Relaxed structures from a DFT study of CH3CHOH adsorbed on Ru(0001) precovered with 9.8 CO per nm²

They can include metastable forms and reference structures, such as a clean host or a free molecule. Learned potentials proposed many of the starting structures, and made any amorphous part.

A slab (C12H5O11Ru64), relaxed in rev-vdW-DF2 with the first 32 atoms held:
92
Lattice="10.8425 0 0 -5.4212 9.3898 0 0 0 25" pbc="T T F"
Ru 0 1.565 6
Ru 2.711 1.565 6
Ru 5.421 1.565 6
Ru 8.132 1.565 6
Ru -1.355 3.912 6
Ru 1.355 3.912 6
Ru 4.066 3.912 6
Ru 6.777 3.912 6
Ru -2.711 6.26 6
Ru 0 6.26 6
Ru 2.711 6.26 6
Ru 5.421 6.26 6
Ru -4.066 8.607 6
Ru -1.355 8.607 6
Ru 1.355 8.607 6
Ru 4.066 8.607 6
Ru 1.355 0.783 8.138
Ru 4.066 0.783 8.138
Ru 6.777 0.783 8.138
Ru 9.487 0.783 8.138
Ru 0 3.13 8.138
Ru 2.711 3.13 8.138
Ru 5.421 3.13 8.138
Ru 8.132 3.13 8.138
Ru -1.355 5.477 8.138
Ru 1.355 5.477 8.138
Ru 4.066 5.477 8.138
Ru 6.777 5.477 8.138
Ru -2.711 7.825 8.138
Ru 0 7.825 8.138
Ru 2.711 7.825 8.138
Ru 5.421 7.825 8.138
Ru 5.423 1.542 10.23
Ru 2.714 1.567 10.232
Ru 8.11 1.568 10.248
Ru 1.372 3.904 10.239
Ru 4.059 3.909 10.24
Ru 0.005 6.25 10.229
Ru 5.424 6.252 10.213
Ru -4.065 8.611 10.244
Ru -1.336 8.62 10.241
Ru 4.088 8.597 10.25
Ru 0.014 1.553 10.254
Ru -1.359 3.919 10.267
Ru 6.798 3.909 10.255
Ru -2.703 6.245 10.257
Ru 2.717 6.256 10.275
Ru 1.345 8.616 10.281
Ru 9.452 0.794 12.307
Ru 2.738 7.846 12.308
Ru 1.351 0.76 12.433
Ru 4.101 0.764 12.393
Ru -0.004 3.123 12.372
Ru 2.72 3.144 12.389
Ru 5.44 3.106 12.353
Ru 8.133 3.166 12.358
Ru -1.368 5.455 12.391
Ru 1.38 5.454 12.427
Ru 4.058 5.45 12.416
Ru 6.789 5.465 12.412
Ru -2.684 7.807 12.356
Ru -0.006 7.838 12.42
Ru 5.443 7.846 12.401
Ru 6.829 0.744 12.556
C 2.685 1.542 13.86
C 8.039 4.71 13.893
C 5.35 6.286 13.866
C 0.257 6.37 13.905
C -0.09 9.323 13.941
C 2.73 4.91 13.953
C -5.041 9.167 13.96
H 9.186 0.796 14.089
C 8.075 0.431 14.278
C -0.02 3.102 14.281
C 5.4 3.091 14.264
C -2.618 7.696 14.274
O 2.714 8.377 14.458
O 2.731 1.613 15.041
H 3.477 8.122 15.032
O 8.115 4.606 15.069
O 2.733 4.825 15.128
O 0.118 6.309 15.075
O 5.351 6.3 15.055
O -5.201 9.214 15.132
O -0.194 9.301 15.119
O -0.029 3.081 15.432
O 5.367 3.107 15.413
O -2.599 7.631 15.419
H 7.971 2.213 15.501
C 7.89 1.125 15.614
H 6.919 0.874 16.053
H 8.688 0.801 16.307

A slab (C12H5O11Ru64), relaxed in rev-vdW-DF2 with the first 32 atoms held:
92
Lattice="10.8425 0 0 -5.4212 9.3898 0 0 0 25" pbc="T T F"
Ru 0 1.565 6
Ru 2.711 1.565 6
Ru 5.421 1.565 6
Ru 8.132 1.565 6
Ru -1.355 3.912 6
Ru 1.355 3.912 6
Ru 4.066 3.912 6
Ru 6.777 3.912 6
Ru -2.711 6.26 6
Ru 0 6.26 6
Ru 2.711 6.26 6
Ru 5.421 6.26 6
Ru -4.066 8.607 6
Ru -1.355 8.607 6
Ru 1.355 8.607 6
Ru 4.066 8.607 6
Ru 1.355 0.783 8.138
Ru 4.066 0.783 8.138
Ru 6.777 0.783 8.138
Ru 9.487 0.783 8.138
Ru 0 3.13 8.138
Ru 2.711 3.13 8.138
Ru 5.421 3.13 8.138
Ru 8.132 3.13 8.138
Ru -1.355 5.477 8.138
Ru 1.355 5.477 8.138
Ru 4.066 5.477 8.138
Ru 6.777 5.477 8.138
Ru -2.711 7.825 8.138
Ru 0 7.825 8.138
Ru 2.711 7.825 8.138
Ru 5.421 7.825 8.138
Ru 5.423 1.542 10.23
Ru 2.714 1.567 10.232
Ru 8.11 1.568 10.248
Ru 1.372 3.904 10.239
Ru 4.058 3.91 10.239
Ru 0.005 6.251 10.228
Ru 5.424 6.251 10.214
Ru -4.066 8.611 10.244
Ru -1.336 8.62 10.242
Ru 0.014 1.552 10.254
Ru -1.359 3.919 10.267
Ru 6.798 3.909 10.255
Ru -2.703 6.245 10.257
Ru 2.717 6.256 10.274
Ru 1.345 8.616 10.282
Ru 4.088 8.597 10.25
Ru 9.452 0.795 12.307
Ru 2.738 7.846 12.309
Ru 1.351 0.76 12.434
Ru 4.101 0.764 12.393
Ru -0.004 3.122 12.371
Ru 2.719 3.143 12.389
Ru 5.439 3.107 12.353
Ru 8.131 3.166 12.359
Ru 4.058 5.45 12.416
Ru -1.369 5.456 12.393
Ru 1.38 5.454 12.426
Ru 6.788 5.465 12.411
Ru -2.686 7.807 12.355
Ru -0.007 7.838 12.419
Ru 5.442 7.846 12.401
Ru 6.827 0.743 12.556
C 2.686 1.54 13.861
C 8.058 4.704 13.891
C 5.341 6.289 13.866
C 0.246 6.364 13.903
C -0.088 9.32 13.942
C 2.726 4.91 13.953
C -5.042 9.168 13.96
H 9.187 0.8 14.088
C 8.076 0.435 14.278
C -0.019 3.099 14.28
C 5.401 3.095 14.263
C -2.621 7.694 14.274
O 2.712 8.381 14.459
O 2.732 1.61 15.042
H 3.476 8.126 15.031
O 8.119 4.604 15.069
O 2.729 4.824 15.128
O 0.112 6.303 15.074
O 5.348 6.3 15.055
O -5.202 9.214 15.132
O -0.194 9.3 15.12
O -0.031 3.076 15.431
O 5.365 3.113 15.413
O -2.604 7.628 15.419
H 7.972 2.217 15.503
C 7.889 1.129 15.614
H 6.917 0.878 16.052
H 8.685 0.802 16.308

A slab (C12H5O11Ru64), relaxed in rev-vdW-DF2 with the first 32 atoms held:
92
Lattice="10.8425 0 0 -5.4212 9.3898 0 0 0 25" pbc="T T F"
Ru 0 1.565 6
Ru 2.711 1.565 6
Ru 5.421 1.565 6
Ru 8.132 1.565 6
Ru -1.355 3.912 6
Ru 1.355 3.912 6
Ru 4.066 3.912 6
Ru 6.777 3.912 6
Ru -2.711 6.26 6
Ru 0 6.26 6
Ru 2.711 6.26 6
Ru 5.421 6.26 6
Ru -4.066 8.607 6
Ru -1.355 8.607 6
Ru 1.355 8.607 6
Ru 4.066 8.607 6
Ru 1.355 0.783 8.138
Ru 4.066 0.783 8.138
Ru 6.777 0.783 8.138
Ru 9.487 0.783 8.138
Ru 0 3.13 8.138
Ru 2.711 3.13 8.138
Ru 5.421 3.13 8.138
Ru 8.132 3.13 8.138
Ru -1.355 5.477 8.138
Ru 1.355 5.477 8.138
Ru 4.066 5.477 8.138
Ru 6.777 5.477 8.138
Ru -2.711 7.825 8.138
Ru 0 7.825 8.138
Ru 2.711 7.825 8.138
Ru 5.421 7.825 8.138
Ru 0.009 1.544 10.245
Ru 2.713 1.557 10.237
Ru 1.365 3.907 10.238
Ru 4.077 3.891 10.24
Ru 0.016 6.254 10.233
Ru 2.712 6.256 10.228
Ru 5.436 6.271 10.245
Ru 4.081 8.598 10.245
Ru 5.424 1.572 10.274
Ru 8.134 1.561 10.255
Ru -1.351 3.898 10.251
Ru 6.776 3.902 10.283
Ru -2.714 6.26 10.251
Ru -4.059 8.616 10.274
Ru -1.34 8.587 10.255
Ru 1.358 8.622 10.251
Ru 6.777 0.778 12.316
Ru 8.13 3.137 12.328
Ru 1.331 0.763 12.372
Ru 4.069 0.779 12.442
Ru 9.476 0.759 12.4
Ru 0.018 3.084 12.376
Ru 2.738 3.142 12.421
Ru 5.521 3.086 12.436
Ru 6.753 5.448 12.351
Ru -1.328 5.466 12.391
Ru 1.347 5.46 12.384
Ru 4.06 5.464 12.404
Ru 0.017 7.847 12.355
Ru 2.676 7.82 12.388
Ru 5.403 7.817 12.445
Ru -2.709 7.811 12.517
C -2.658 6.166 13.795
C 2.891 4.598 13.928
C 0.028 5.685 13.949
C 5.013 6.381 13.941
C -4.105 8.641 13.885
C -1.111 8.707 13.894
C 3.176 1.842 13.957
C 9.381 0.629 14.294
C 0.185 2.909 14.273
C 2.305 7.703 14.255
O 7.775 3.257 14.438
C 6.34 2.958 14.479
H 6.613 0.783 14.57
H 7.931 4.174 14.802
H 5.827 3.773 15.018
O -2.86 5.905 14.957
O 3.025 1.799 15.125
O 2.818 4.644 15.104
O 0.031 5.785 15.119
O 5.148 6.318 15.11
O -1.055 8.566 15.068
O -4.144 8.792 15.059
C 6.231 1.636 15.186
O 9.339 0.566 15.443
O 0.28 2.854 15.418
O 2.131 7.645 15.392
H 5.206 1.399 15.473
H 6.867 1.641 16.088

A slab (C12H5O11Ru64), relaxed in rev-vdW-DF2 with the first 32 atoms held:
92
Lattice="10.8425 0 0 -5.4212 9.3898 0 0 0 25" pbc="T T F"
Ru 0 1.565 6
Ru 2.711 1.565 6
Ru 5.421 1.565 6
Ru 8.132 1.565 6
Ru -1.355 3.912 6
Ru 1.355 3.912 6
Ru 4.066 3.912 6
Ru 6.777 3.912 6
Ru -2.711 6.26 6
Ru 0 6.26 6
Ru 2.711 6.26 6
Ru 5.421 6.26 6
Ru -4.066 8.607 6
Ru -1.355 8.607 6
Ru 1.355 8.607 6
Ru 4.066 8.607 6
Ru 1.355 0.783 8.138
Ru 4.066 0.783 8.138
Ru 6.777 0.783 8.138
Ru 9.487 0.783 8.138
Ru 0 3.13 8.138
Ru 2.711 3.13 8.138
Ru 5.421 3.13 8.138
Ru 8.132 3.13 8.138
Ru -1.355 5.477 8.138
Ru 1.355 5.477 8.138
Ru 4.066 5.477 8.138
Ru 6.777 5.477 8.138
Ru -2.711 7.825 8.138
Ru 0 7.825 8.138
Ru 2.711 7.825 8.138
Ru 5.421 7.825 8.138
Ru 2.719 1.567 10.234
Ru 4.076 3.909 10.232
Ru -2.698 6.247 10.247
Ru 0.007 6.252 10.246
Ru 2.715 6.256 10.239
Ru 5.439 6.253 10.244
Ru -4.062 8.61 10.236
Ru 4.082 8.615 10.24
Ru 0.004 1.55 10.273
Ru 5.429 1.563 10.261
Ru 8.153 1.552 10.265
Ru -1.345 3.922 10.276
Ru 1.368 3.917 10.283
Ru 6.799 3.921 10.256
Ru -1.345 8.607 10.262
Ru 1.363 8.607 10.26
Ru 1.358 0.759 12.326
Ru 6.771 0.766 12.338
Ru -0.021 3.1 12.337
Ru 8.137 3.127 12.306
Ru 4.092 0.785 12.449
Ru 9.498 0.854 12.423
Ru 5.448 3.133 12.381
Ru 2.718 3.162 12.418
Ru -1.355 5.474 12.35
Ru 1.38 5.479 12.441
Ru 4.097 5.496 12.377
Ru 6.833 5.475 12.434
Ru -2.689 7.827 12.385
Ru 0.019 7.853 12.422
Ru 2.73 7.86 12.382
Ru 5.453 7.873 12.392
C 2.707 1.577 13.787
C 0.079 6.264 13.843
C 5.346 0.016 13.916
C 2.064 4.328 13.995
C 5.606 8.242 14.234
C 5.31 3.004 14.275
C 7.27 5.346 14.27
C 4.38 5.712 14.25
C -2.462 7.94 14.281
C 2.656 8.068 14.268
H 7.904 2.986 14.396
C 9.639 1.641 14.46
O -0.228 2.731 14.471
O 2.346 1.461 14.933
H 0.622 2.41 14.864
C 8.373 2.196 15.039
O -0.138 6.185 15.008
O 5.518 0.076 15.085
H 10.031 0.833 15.086
H 7.621 1.415 15.206
O 2.016 4.273 15.169
O 5.234 2.928 15.423
O 7.486 5.26 15.404
O 4.477 5.787 15.396
O -2.332 8.009 15.421
O 2.611 8.178 15.417
O 5.686 8.421 15.377
H 8.571 2.723 15.99

A slab (C12H5O11Ru64), relaxed in rev-vdW-DF2 with the first 32 atoms held:
92
Lattice="10.8425 0 0 -5.4212 9.3898 0 0 0 25" pbc="T T F"
Ru 0 1.565 6
Ru 2.711 1.565 6
Ru 5.421 1.565 6
Ru 8.132 1.565 6
Ru -1.355 3.912 6
Ru 1.355 3.912 6
Ru 4.066 3.912 6
Ru 6.777 3.912 6
Ru -2.711 6.26 6
Ru 0 6.26 6
Ru 2.711 6.26 6
Ru 5.421 6.26 6
Ru -4.066 8.607 6
Ru -1.355 8.607 6
Ru 1.355 8.607 6
Ru 4.066 8.607 6
Ru 1.355 0.783 8.138
Ru 4.066 0.783 8.138
Ru 6.777 0.783 8.138
Ru 9.487 0.783 8.138
Ru 0 3.13 8.138
Ru 2.711 3.13 8.138
Ru 5.421 3.13 8.138
Ru 8.132 3.13 8.138
Ru -1.355 5.477 8.138
Ru 1.355 5.477 8.138
Ru 4.066 5.477 8.138
Ru 6.777 5.477 8.138
Ru -2.711 7.825 8.138
Ru 0 7.825 8.138
Ru 2.711 7.825 8.138
Ru 5.421 7.825 8.138
Ru 0.019 1.563 10.242
Ru 2.698 1.564 10.241
Ru -1.362 3.9 10.234
Ru 1.362 3.901 10.249
Ru 4.083 3.903 10.233
Ru -2.699 6.266 10.244
Ru 5.417 6.27 10.243
Ru -1.355 8.595 10.245
Ru 1.363 8.622 10.23
Ru 4.078 8.595 10.245
Ru 5.443 1.568 10.266
Ru 8.121 1.57 10.268
Ru 6.784 3.891 10.269
Ru -0.004 6.262 10.256
Ru 2.723 6.259 10.254
Ru -4.06 8.602 10.277
Ru 1.357 5.471 12.267
Ru 1.356 0.799 12.401
Ru 4.079 0.795 12.364
Ru 6.779 0.815 12.383
Ru 9.481 0.792 12.368
Ru 0.032 3.123 12.436
Ru 2.686 3.123 12.44
Ru 5.452 3.112 12.362
Ru 8.103 3.111 12.364
Ru -1.344 5.506 12.442
Ru 4.059 5.503 12.446
Ru 6.777 5.456 12.369
Ru -2.687 7.811 12.409
Ru -0.022 7.804 12.433
Ru 2.736 7.804 12.432
Ru 5.406 7.814 12.403
C 1.358 8.546 13.789
C -4.046 8.587 13.84
C -1.18 4.005 13.875
C 3.905 4.002 13.88
C 1.359 2.548 13.958
C -1.158 6.946 13.963
C 3.818 6.916 13.972
C 4.114 0.826 14.273
C 9.444 0.82 14.277
C 6.774 5.405 14.278
O -1.35 3.909 15.05
O -4.072 8.598 15.027
O 1.355 8.744 15.001
O 1.358 2.453 15.14
O 4.068 3.905 15.055
O 3.864 6.947 15.158
O -1.192 6.97 15.151
H 1.323 5.78 15.294
O 4.124 0.832 15.424
O 9.433 0.827 15.428
O 6.774 5.388 15.429
H 1.343 7.814 16.083
C 1.325 5.912 16.392
O 1.336 7.08 16.854
H 0.448 4.121 16.982
H 2.189 4.118 16.986
C 1.319 4.746 17.257
H 1.318 5.011 18.318
